DFT results

crystal	case	method	remark	O K-edge onset energy (σ = 0.25 Mb) [eV]	centroid energy of the O K-edge absorption spectrum between 528 and 548 eV [eV]	X-ray absorption peak energy E_p (O K edge, 1st of 2 peaks) [eV]	energy of the 2nd of 2 peaks in the O K-edge XANES [eV]
low-density amorphous InGaZnO4 (5.53 g/cm³)	O atom (neighbours Ga at 1.83 Å (which has 4 O), Zn at 1.98 Å (4 O), In at 2.16 Å (5 O), Zn at 2.49 Å (5 O)), pristine, quenched model 6, 1 eV broadening, energies calibrated against the measured ZnO peak	LAK with a full core hole on r2SCAN geometries	such values missed their lab check; a learned potential made the glass	532.05	538.36	534.1	537.8